orthorhombic Ga₂In₂P₃Sb (Cmm2) was studied in DFT-PBEsol, where its Hill shear modulus equals 33.80 GPa, its Hill Young's modulus E_H equals 86.35 GPa, its Hill-averaged Poisson ratio equals 0.277, its empirical-model Hv equals 5.104 GPa, its speed of sound (longitudinal, polycrystalline) equals 4.727 km s⁻¹ and its S-wave velocity of the polycrystalline material equals 2.624 km s⁻¹.

Within DFT (r2SCAN), tetragonal Hg₃Te₅Zn₂ (I-4m2) (uniaxial [001] strain of +2.4%, laterally clamped) is found to have a lowest zone-center optical phonon frequency (negative if imaginary) of 17.64 1/cm.

Within rVV10, cubic RuTi₃ (Fm-3m) (remark: doubtful) is found to have a volume per atom of 15.8 Å3/atom.

monoclinic H₂INa (P2₁/m) was studied in rVV10, where its volume per atom equals 23.3 Å3/atom.

Within DFT-PBEsol, tetragonal BaFSbSr (P4/nmm) (cell parameters taken from BaSrBiF) (remark: without LO-TO splitting) is found to have a top zone-centre optical mode of 205 1/cm.

Within DFT (r2SCAN), CaAl2O4 (Cmcm) is found to have a hole conductivity effective mass (directional harmonic mean) of 1.148 m0.

Within DFT (LDA), orthorhombic AlAsInSb (P222₁) is found to have a volume per atom of 27.8 Å3/atom.

orthorhombic Cd₃STe₂ (Imm2) was studied in AM05, where its volume per atom equals 31.3 Å3/atom.